Calculated properties

DFT (r2SCAN) gives TiW [Fd3̄m] a net magnetization of 0.42 μB per atom.
r²SCAN+U gives Rb7Mn8F23 [Amm2] a net magnetization of 0.00 μB per atom.
DFT (r2SCAN) predicts that LiNi₂FeO₄ [P4/mmm] has a net magnetization of 0.00 μB per atom.
DFT-PBE gives LaSc₆S₈ [R3̄] a net magnetization of 0.06 μB per atom.
r²SCAN+rVV10 predicts that Pb(OH)2 [Cmc21] has a net magnetization of 0.00 μB per atom.
r²SCAN+rVV10 predicts that SrAg2SiS4 [I-42m] has a net magnetization of 0.00 μB per atom.
DFT-PBE gives La₂Th₃O₉ [P3̄m1] a net magnetization of 0.00 μB per atom.
r²SCAN+rVV10 predicts that Li2AgAs [P63/mmc] has a net magnetization of 0.00 μB per atom.
DFT-PBE predicts that ZrPtGe [F4̄3m] has a net magnetization of 0.00 μB per atom.
hybrid DFT (HSE06) predicts that HfSnO₄ [P4̄m2] has a net magnetization of 0.00 μB per atom.
r²SCAN+rVV10 predicts that NiThI₆ [R3] (remark: the magnetic order is undecided) has a net magnetization of 0.25 μB per atom.
DFT-PBE gives half-Heusler HfPtGe [F-43m] a net magnetization of 0.00 μB per atom.
HSEsol gives KYCd2Te4 [C2/m] a net magnetization of 0.00 μB per atom.
r²SCAN+rVV10 predicts that Li₂Cu₃Mn₅Te₁₀ [P2] has a net magnetization of 1.00 μB per atom.
r²SCAN+rVV10 gives Rb₂SnSb₂Se₆ [P3̄] a net magnetization of 0.00 μB per atom.
DFT (r2SCAN) gives Sr2InTaO6 [Fm-3m] a net magnetization of 0.00 μB per atom.